compound & space group & system & experimental value & method & remark & result \\
\hline
gaseous Si(SiH3)Cl2 & - & name: dichloro(silyl)silicon & - & G0W0@ωB97X-D3(BJ)//ωB97X-D3(BJ) & not checked against measurements & binding energy of occupied level 7 counted down from the HOMO, degenerate levels counted once 13.1 eV; binding energy of occupied level 8 counted down from the HOMO, degenerate levels counted once 13.2 eV; binding energy of occupied level 9 counted down from the HOMO, degenerate levels counted once 13.4 eV; binding energy of occupied level 10 counted down from the HOMO, degenerate levels counted once 14.3 eV; binding energy of occupied level 11 counted down from the HOMO, degenerate levels counted once 16.5 eV; binding energy of occupied level 12 counted down from the HOMO, degenerate levels counted once 16.9 eV \\
HCOOH* dissociation to COOH* and H* on Ir(111) with 1.9 preadsorbed methylcyclopentadienyl groups per nm² & - & in-plane cell area 1.61 nm² & - & r2SCAN+rVV10//rev-vdW-DF2 & not checked against measurements & reaction energy with each species adsorbed separately -0.99 eV \\
amorphous InGaO_x (In/Ga = 1/1) & - & O atom (bonded to 3 In and 1 Ga; 3.38 Å from the defect) at interstitial H (charge -1; as H on metal; nearest metals In at 1.8 Å, In at 2.0 Å, Ga at 3.1 Å, Ga at 3.5 Å and Ga at 3.7 Å) & - & r²SCAN & not checked against measurements; a learned potential made the glass; usually not the lowest form at this charge; without the cell's charged background, about 0.2 eV higher per unit of positive charge; with the core hole its sign may differ & initial-state O 1s core-level shift (CLS) from the mean O binding energy in the defect-free film 0.45 eV; change in the atom's initial-state O 1s binding energy on introducing the defect 0.03 eV \\
zinc-blende GaP & F-43m & Si on P's site, net spin 1 μB at charge 0 and 0 μB at charge -1 & GaP (F-43m): defect level above the valence band = 204 meV (for Si, acceptor, P site, ground state); GaP (zincblende, F-43m): defect level above the valence band = 0.21 eV (for Si, shallow acceptor, P site) & HISS & this method missed its lab check & (0/−) charge transition level above the VBM 0.28 eV; (0/−) charge transition level below the CBM 2.26 eV \\
H/Si(110) at a coverage of one H on every top-layer Si atom & - & etch step (*Si)(*SiH)2Si• + SF6(g) → (*Si)(*SiH)2SiF + SF5(g) (the dangling bond taking F from SF6), simulation cell of 1.25 nm² & - & r2SCAN+rVV10 & - & Si-F distance at the transition state (a bond that the reaction forms) 2.35 Å; fluorine–sulfur separation in the transition state for the bond that breaks 1.76 Å; transition-state imaginary frequency ν‡ (lower limit) 456 cm^-1 \\
amorphous InGaO_x (In/Ga = 3/1) & - & In atom (bonded to 6 O at 2.14 to 2.30 Å), pristine, quenched model 5 & - & LAK on r2SCAN geometries & such values missed their lab check, which had only other elements; a learned potential made the glass; the sign means little, as η is near 1 & ¹¹⁵In quadrupolar coupling constant C_Q 176 MHz \\
amorphous mixed oxide of indium, gallium and zinc in the atomic proportions 2:3:1 & - & O atom (bonded to 2 Ga and 1 Zn; 3.10 Å from the defect) at an O vacancy with one H 3.0 Å away (charge -1; as H on metal; the missing O was bonded to 2 Ga and 1 Zn; the metals nearest to the vacant site are Zn at 1.8 Å, In at 2.0 Å, In at 2.5 Å, Ga at 3.3 Å and Ga at 3.5 Å) & - & HSE06 on r2SCAN geometries & such values missed their lab check; a learned potential made the glass; metals trap two of the electrons, and in HSE06 such forms are almost never as stable as charge +1; includes a lasting rearrangement of the glass & ¹⁷O quadrupolar coupling constant C_Q 5.62 MHz \\
gas-phase formation of WOCl$_{2}$F$_{2}$ and HCl from WOCl$_{3}$F and HF by protonolysis & - & - & - & ωB97M-V//ωB97X-D3(BJ) & this method missed its lab check on transition metals' reaction enthalpies & ΔH$_{r}$(T = 298 K) -31.1 kJ/mol; reaction free energy ΔG at 100 °C and 1 bar -29.9 kJ/mol; reaction free energy ΔG at 200 °C and 1 bar -29.5 kJ/mol; reaction free energy ΔG at 300 °C and 1 bar -29.2 kJ/mol; reaction free energy ΔG at 400 °C and 1 bar -28.8 kJ/mol \\
rutile TiO$_{2}$ & P4$_{2}$/mnm, tetragonal & $\mathrm{Ni_{Ti}}$, charge -1, spin 1/2, about C2h symmetry, nucleus: Ti with 6 O at 1.86 to 2.01 Å, 3.53 Å from the atom with the most spin, mean of 4 alike & - & HSE06 & not checked against measurements & C$_{Q}$(⁴⁷Ti) -24.4 MHz; η$_{EFG}$ 0.44 \\
ZrSiO4 & I41/amd & Y on Zr's site, charge 0, spin 1/2, about C1 symmetry, nucleus: Si with 4 O at 1.61 to 1.66 Å, 2.93 Å from the atom with the most spin & - & HSE06 & the defect's images may have set the spin's place; the isotropic part lacks core polarization & smallest-magnitude principal value of the ²⁹Si hyperfine tensor 11.8 MHz; ²⁹Si A-tensor principal component of second-largest magnitude 13.3 MHz; ²⁹Si A-tensor eigenvalue of greatest magnitude 13.6 MHz \\
substitutional Al on the Si site near the interface of SiO$_{2}$ on the polar faces of Al$_{0.25}$Ga$_{0.75}$N & - & a-SiO$_{2}$, 1.7 Å from interface 1 on metal-polar Al$_{0.25}$Ga$_{0.75}$N(0001), site with 4 O neighbours & - & HSE06 & one site in one model; this method missed its lab check & one third of the trace of the 17O hyperfine tensor A, atom with the most spin, charge state 0 -41.6 MHz \\
unsaturated bond on a Si atom bonded to three O atoms, close to the interface of SiO$_{2}$ on Si(001) & - & 3.1 Å into the amorphous SiO2 from interface 1, total charge 0, reaction: Si• + NH3 → Si-NH2 + H & - & r2SCAN+rVV10 & one path at one site in one model; the bonds that change differ from those named; the products have a lower arrangement; not checked against measurements & final-state energy, E$_{FS}$, with the bare neutral dangling bond and NH$_{3}$ in the gas phase as the energy zero -0.58 eV \\
8-formula-unit BaTiO$_{3}$ perovskite supercell with 1 In substituted for Ti and 1 F for O & - & lowest-energy config. found, stress = 0, SG P1, pseudocubic a ≤ b ≤ c & - & PBEsol on r2SCAN+rVV10 geometries & not checked against measurements & a-axis Born effective charge averaged over the In atoms 4.19 e; average Born effective charge of In along the b axis 4.23 e; average dynamical effective charge of indium in the c direction 4.23 e; a-axis Born effective charge averaged over the O atoms -2.94 e; average Born effective charge of O along the b axis -2.86 e; average dynamical effective charge of oxygen in the c direction -2.74 e \\
bare Nb(110) & - & Cl atom (in Cl4Mo; bonded to Mo, and to 3 Nb of the surface; one of 4 alike) of the adsorbed product of the step MoCl5 → MoCl4* + Cl*, coverage 0.81 per nm² & - & PBEsol ΔSCF on r2SCAN+rVV10 geometries & its lab check passed, but had no case like this; the product may have lower forms & Cl 2p3/2 binding energy (referenced to the Fermi level, calibrated to one measured line) 200.03 eV \\
P21/c Hf$_{0.5}$Zr$_{0.5}$O$_{2}$ co-doped with 6.25% Al on the cation sublattice and 3.12% H on the anion sublattice & - & cell and ions relaxed to zero stress, single Hf$_{15}$Zr$_{15}$Al$_{2}$O$_{62}$H$_{2}$ SQS cell & - & r²SCAN & not checked against measurements & mean high-frequency relative permittivity 4.63 \\
H elimination from Mo(N(CH$_{3}$)$_{2}$)4* to Mo(CH$_{3}$NCH$_{2}$)(N(CH$_{3}$)$_{2}$)3* + H* on the NH-covered (10.8 per nm²) (321) face of molybdenum & - & in-plane cell area 1.67 nm² & - & rev-vdW-DF2 & - & length of the breaking C-H bond in the transition state 1.53 Å; magnitude of the imaginary frequency at the transition state in the rigid-slab approximation 1011 cm^-1; total net Bader charge of the adsorbed species in the TS geometry -0.29 e; E$_{ZPE}$(TS) − E$_{ZPE}$(IS) -0.14 eV \\
(0001) surface of β-Si$_{3}$N$_{4}$ bearing 6.0 NH$_{2}$ and 6.0 NH per square nanometer & - & band of the rock of NH2 bonded to Si (mixed with the antisymmetric Si-N stretch of NH bonded to two Si; 3 modes per cell) at the reacting site before the step N-H* + Hf(OMe)4 → N-Hf(OMe)3* + MeOH, in-plane cell area of 1.5 nm² & - & rev-vdW-DF2 & such values missed their lab check in r2SCAN+rVV10; less sure, as it couples to atoms that were held & intensity-weighted band centre (harmonic) 876 cm^-1 \\
the reaction Al(CH3)2Cl* → Al(CH3)Cl* + CH3* on Al/Co-terminated CoAl(110) precovered with 6.6 CH3 per nm² & - & 0.91 nm² cell & - & harmonic transition-state theory on r2SCAN+rVV10//rev-vdW-DF2 & the same calculation in rev-vdW-DF2 missed its lab check on clean surfaces' barriers; the layer rearranges into a higher form than its reference, and a lower one may exist; an adsorbed state may be short-lived; the barrier may be too high, as the path starts above the reactants' lowest state; the saddle has no imaginary mode on a rigid slab; the energy of spin polarization is rev-vdW-DF2's; the slab's lower magnetic state isn't used; may be too fast, as any rise to the separated fragments isn't counted & log10(k$_{f}$/s⁻¹) at 200 °C 2.3; log10(k$_{f}$/s⁻¹) at 300 °C 4.1; log10(k$_{f}$/s⁻¹) at 400 °C 5.3 \\
H-terminated (111) face of diamond, one H on every top C atom & - & ordered monolayer of the alkene C6H12 (C-H* + R-CH=CH2 → C-CH2CH2R*, R = butyl) & - & rev-vdW-DF2 & not checked against measurements; a small difference, which magnifies errors & differential reaction energy per molecule from 3.65 to 4.56 molecules/nm² (negative = favorable) -0.9 eV; differential reaction energy per molecule from 4.56 to 5.21 molecules/nm² (negative = favorable) -0.4 eV \\
amorphous mixed oxide of indium, gallium and zinc in the atomic proportions 2:1:2 & - & O atom (neighbours Zn at 1.98 Å (which has 4 O), Zn at 2.02 Å (5 O), In at 2.11 Å (6 O), In at 2.22 Å (6 O); 3.86 Å from the defect) at interstitial H (charge -1; as H on metal; nearest metals In at 1.8 Å, Zn at 1.9 Å, Ga at 2.7 Å, Zn at 2.8 Å and In at 3.6 Å) & - & HSE06 on r2SCAN geometries & such values missed their lab check; a learned potential made the glass; usually not the lowest form at this charge; includes a lasting rearrangement of the glass & ¹⁷O quadrupolar coupling constant C_Q 5.12 MHz; quadrupolar asymmetry 0.43 \\
perovskite BaZrO3 with 2 Nb for Zr and 1 Ba vacancy in 8 formula units & - & lowest arrangement found, stress-free, space group R-3m, pseudocubic axes a ≤ b ≤ c, single domain at 0 K and fixed strain & - & r2SCAN+rVV10 with PBEsol's Born charges and ε∞ & this method missed its lab check & minimum principal static relative permittivity 72.4; middle principal value of the diagonalised static permittivity tensor 72.4; static dielectric constant κ along the highest-permittivity principal axis 86.7 \\
amorphous GaZnO_x (Ga/Zn = 1/1) & - & Zn atom (bonded to 4 O; 3.11 Å from the defect) at an O vacancy with one H 3.9 Å away (charge -1; as H on metal; the missing O was bonded to 3 Ga; the metals nearest to the vacant site are Ga at 1.3 Å, Ga at 1.5 Å, Zn at 1.8 Å, Zn at 3.2 Å and Zn at 3.3 Å) & - & LAK on r2SCAN geometries & such values missed their lab check; a learned potential made the glass; metals trap two of the electrons & ⁶⁷Zn quadrupole coupling C_Q (eQV_zz/h) 20.8 MHz \\
orthorhombic TiSi$_{2}$ & Cmcm, orthorhombic & cleavage along the (011) plane, C49 structure, lattice parameters ordered a < c < b, corrugated separation plane with 0.40 Å interdigitation, Si on top on both faces & - & r²SCAN & not checked against measurements; this cut was chosen for its relaxed work, and a flat one may break fewer bonds & sum of the unrelaxed surface energies of the two cleavage faces (γ$_{1}$ + γ$_{2}$) 3.70 J m-2; peak tensile stress in unrelaxed cleavage 33.7 GPa; crack opening at the maximum of the traction–separation curve 0.6 Å; unrelaxed work of separation per bond broken 0.63 eV \\
monoclinic HfO2 & P21/c & Tc on Hf's site, charge -2, spin 1/2, about C1 symmetry, nucleus: O with 2 Hf at 2.00 to 2.03 Å and 1 Tc at 2.07 Å, 2.07 Å from the atom with the most spin & - & r2SCAN on HSE06 geometries & in a test radical the isotropic part was over 25% off the all-electron value & Fermi contact hyperfine coupling a$_{iso}$ of ¹⁷O -0.23 MHz; axial component of the ¹⁷O hyperfine tensor, (A∥ − A$_{iso}$)/2 -4.25 MHz \\
second transition state in the aqueous oxidation of the Ge-Se bond of GeH$_{2}$(OH)-SeGeH$_{3}$ (a cluster model of GeSe) by H$_{2}$O$_{2}$ & - & 3 further explicit waters, etchant at 1 mol/L, multistep oxidation; at this point: 2 H transfers & - & B3LYP-D4/C-PCM & - & r(Ge–Se_leaving) 2.524 Å; imaginary frequency magnitude 529 cm^-1 \\
pristine (110) facet of InP & - & reaction H2O(g) → OH* + H* (dissociative adsorption; OH goes to the In atom and H to the P atom) at two bonded surface atoms (bare In and bare P), in-plane supercell area of 1.47 nm² & - & RPBE//r2SCAN+rVV10 & r2SCAN+rVV10 missed its lab check on barriers & transition-state energy above the adsorbed reactants 1.39 eV; E$_{TS}$ relative to the separated reactants 0.90 eV; reverse activation barrier from an intermediate 0.18 eV \\
Sr and Ge co-doped wurtzite GaN (4.17% and 4.17% of cation sites, respectively) & - & fully relaxed, single Ga$_{44}$Sr$_{2}$Ge$_{2}$N$_{48}$ SQS, single domain & - & GGA-PBEsol & not checked against measurements & stress-form piezoelectric constant (e33) 0.73 C/m2; stress-form piezoelectric constant (e31) -0.39 C/m2; stress-form piezoelectric constant (e15) -0.31 C/m2; thin-film piezoelectric stress constant e31,f (clamped) -0.60 C/m2 \\
Q³ α-cristobalite SiO$_{2}$(101) surface (4.9 SiOH nm⁻²) & - & band of the O-H stretch of weakly hydrogen-bonded OH bonded to Si (the lower in wavenumber of 2 such; one mode per cell) at the reacting site after the step O-Ru(C5H5)* + H2O + H2O → O-Ru(OH)* + CpH + H2O (earlier: RuCp2 binds at O-H and loses Cp as CpH), in-plane cell area of 1.6 nm² & - & GGA-PBEsol & such values missed their lab check in r2SCAN+rVV10; the product may have lower forms & harmonic vibrational wavenumber ν̃ 3520 cm^-1 \\
amorphous indium gallium zinc oxide (In:Ga:Zn = 2:1:3 in atomic ratio) with interstitial fluorine & - & - & - & DD-PBE0 & a learned potential made the glass; not checked against measurements; a lower hop is often missed; one hop doesn't show how mobile it is & SD of the lowest hop barrier over sites, F hopping at charge -1 0.27 eV \\
AlAs & - & migration of the Si interstitial, path: the lowest for long-range travel, charge +2 & - & HSE06 & not checked against measurements & ΔP$_{min}$, lowest principal value of the transition-state elastic dipole tensor less the orientational average of the ground-state one (P > 0 for expansion) 1.4 eV; second-largest eigenvalue of the migration dipole tensor P$_{sad}$ − ⟨P$_{gs}$⟩, ground state averaged over its orientations, positive sign for dilation 4.7 eV; highest principal value of the activation elastic dipole tensor (saddle point minus orientation-averaged ground state, positive for expansion) 4.7 eV \\
O vacancy near the interface of HfO2/SiO2 on Si(001) (model 2) & - & 0.8 Å into amorphous SiO$_{2}$ from interface 1, the upper Si(001) face against SiO$_{2}$ & - & HSE06 & one site in one model; one charge is only metastable; this method missed its lab check & E(+2/0) − E$_{V}$, with E$_{V}$ of Si -1.40 eV \\
aqueous reaction H2O2 + H10O7Si5 (SMILES O[Si]1(O)O[SiH2]O[SiH2]O[SiH2]O[SiH2]O1) → Si(OH)2(OOH)(OSiH2OSiH2OSiH2OSiH2OH) & - & undissociated species, c = 1 mol/L, pure H2O as implicit solvent only & - & PBE0-D3(BJ)/SMD//B3LYP-D4 & checked against only a few measurements & reaction Gibbs energy Δ$_{r}$G at 25 °C 48.1 kJ/mol \\